Simulation summary

## Al2NbRh3 (#123)
PBEsol results
lowest optical phonon at the zone centre (negative if imaginary): 114.5 cm⁻¹

## Ag2S3TeTiZn (#8)
PBEsol results
lowest optical phonon at the zone centre (negative if imaginary): 44.78 cm⁻¹